B2 TiBe by r2SCAN+rVV10, with faces that PET-OMat relaxed and DFT didn't → nanoparticle formation energy at a size of 5 nm, from slabs relaxed only with a machine-learned interatomic potential 0.068 eV per atom
rhombohedral BaCeN2 (R-3m) by r2SCAN, with faces that PET-OMat relaxed and DFT didn't → nanoparticle formation energy at a size of 5 nm, from slabs relaxed only with a machine-learned interatomic potential -1.186 eV per atom